[DFT-PBEsol] monoclinic InAlO3 (C2/m, monoclinic), neutral V_In, supercell size: 30 atoms: calculated widest gap near the Fermi level = 2.536 eV, calculated gap between filled and empty levels = 0.000 eV